Calculated properties

| formula | space group | method | result |
|---|---|---|---|
| CaSiP2 | P2_12_12_1 | r2SCAN, quasi-harmonic to first order | α_c (300 K, r²SCAN) 7.6 ×10⁻⁶ K⁻¹ |
| Li2ScCuAl4 | P4/mmm | PBE | net spin moment 0.00 Bohr magnetons per atom |